Computed values

Calculations on (111) cleavage with Ag replacing Cu atoms at the fracture plane in Cu [Fm-3m] (4.52 Ag per nm² or 1 per 4 primitive cells of the plane, neutral cell, cut between atomic planes 2.06 Å apart) with RPBE on rescaled r2SCAN geometries (remark: the same calculation in r2SCAN missed its lab check) yield a change in the relaxed work of separation per Ag atom (its segregation energy from the crystal to the new surface, negative if it embrittles) of -0.47 eV and a relative change in the relaxed work of separation (from the pure crystal's) of -14.6 %. Calculations on (0001) cleavage with Ag replacing Co atoms at the fracture plane in Co [P6₃/mmc] (4.78 Ag per nm² or 1 per 4 primitive cells of the plane, neutral cell, cut between atomic planes 1.98 Å apart) with PBEsol (remark: this method missed its lab check) yield a change in the relaxed work of separation per Ag atom (its segregation energy from the crystal to the new surface, negative if it embrittles) of -1.34 eV and a relative change in the relaxed work of separation (from the pure crystal's) of -20.3 %.